Calculated properties

Crystal & Symmetry & Theory & Vibrational free energy (50 K) [meV/atom] & Vibrational free energy (100 K) [meV/atom] & Vibrational free energy (200 K) [meV/atom] & Vibrational free energy (298 K) [meV/atom] & Vibrational free energy (600 K) [meV/atom] & Vibrational free energy (1000 K) [meV/atom] \\
\hline
monoclinic BaBiCuSe$_{3}$ (barium bismuth copper selenide) & P2$_{1}$/m & r²SCAN+rVV10 & 18 & 11 & -18 & -59 & -228 & -513 \\
KCo2Se2 & I4/mmm & DFT-r2SCAN & 26 & 22 & 0.0 & -33 & -178 & -429 \\
KNO3 & R3m & DFT-r2SCAN & 89 & 85 & 70 & 47 & -55 & -241 \\
orthorhombic BiAsSe & Pnma & r²SCAN+rVV10 & 20 & 13 & -15 & -55 & -220 & -500 \\
orthorhombic Ba$_{2}$CuO$_{3}$ (barium copper oxide) & Immm & DFT-r2SCAN & 42 & 39 & 24 & -1 & -118 & -332 \\
h-BN & P63/mmc & r²SCAN+rVV10 & 156 & 156 & 153 & 148 & 110 & 19 \\
CuCd2InS4 & I-42m & DFT-r2SCAN & 33 & 28 & 7 & -24 & -162 & -404 \\
YO2 & P-1 & DFT-r2SCAN & 61 & 59 & 49 & 32 & -61 & -239 \\
apatite-type Ba$_{5}$Os$_{3}$O$_{15}$Cl & - & DFT-r2SCAN & 59 & 55 & 40 & 16 & -93 & -294 \\
monoclinic YCu$_{3}$V$_{4}$O$_{12}$ (yttrium copper vanadium oxide) & C2/m & r²SCAN+U & 64 & 63 & 55 & 40 & -43 & -209 \\
orthorhombic Nd$_{3}$TaO$_{7}$ (neodymium tantalum oxide) & C222$_{1}$ & DFT-r2SCAN & 58 & 56 & 44 & 25 & -73 & -259 \\
orthorhombic Sr$_{2}$SnS$_{4}$ (strontium tin sulfide) & Ama2 & r²SCAN+rVV10 & 32 & 28 & 7 & -24 & -161 & -402 \\
tetragonal CaZnSi$_{2}$N$_{4}$ & I$\bar{4}$ & DFT-r2SCAN & 89 & 88 & 82 & 70 & 1 & -142 \\
triclinic BiZn$_{2}$VO$_{6}$ (bismuth zinc vanadium oxide) & P$\bar{1}$ & DFT-r2SCAN & 62 & 60 & 48 & 28 & -70 & -255 \\
rhombohedral ZnNiF$_{6}$ (zinc nickel fluoride) & R$\bar{3}$ & r²SCAN+U & 60 & 59 & 49 & 31 & -61 & -240 \\
NiGa2Cl8 & C2/c & r²SCAN+U+rVV10 & 34 & 29 & 9 & -21 & -157 & -395 \\
Ba2TiO4 & P21/c & DFT-r2SCAN & 53 & 49 & 34 & 10 & -103 & -310 \\
Rb2Na4Co2O5 & P42/mnm & r²SCAN+U & 42 & 38 & 21 & -6 & -130 & -352 \\
rhombohedral KBiTe$_{2}$ (potassium bismuth telluride) & R$\bar{3}$m & r²SCAN+rVV10 & 14 & 6 & -27 & -72 & -255 & -558 \\
MnTaO4 & C2/m & r²SCAN+U & 70 & 68 & 60 & 44 & -41 & -207 \\
monoclinic Pd(SeO$_{3}$)$_{2}$ & P2$_{1}$/c & DFT-r2SCAN & 72 & 71 & 61 & 45 & -39 & -206 \\
monoclinic Rb$_{2}$AgHg$_{2}$Cl$_{8}$ (rubidium silver mercury chloride) & C2/m & r²SCAN+rVV10 & 22 & 14 & -16 & -56 & -224 & -506 \\
tetragonal SmIr$_{2}$Si$_{2}$ (samarium iridium silicide) & I4/mmm & DFT-r2SCAN & 40 & 37 & 22 & -4 & -123 & -340 \\
orthorhombic intermetallic ScGa$_{2}$ & Imma & DFT-r2SCAN & 30 & 27 & 8 & -22 & -155 & -392 \\